Simulation summary

formula  symmetry  system  method  remark  result
ordered Mg0.25Cd0.25Zn0.5Te  #8  -  SevenNet-l3i5 (machine-learned potential)  -  enthalpy of formation -0.57 eV atom⁻¹
orthorhombic TiNiSi  Pnma  (001) surface, 3.5 Å film  LDA  doubtful: it includes the strain energy of another functional's geometry  surface energy σ 2.84 J/m^2
ordered Si0.5Sn0.5  #8  -  PET-MAD-S 1.6 (machine-learned potential)  -  enthalpy of formation 0.14 eV atom⁻¹
LiSbO2  P4mm  sheet, 2 layers  LDA  doubtful  EA 3.60 eV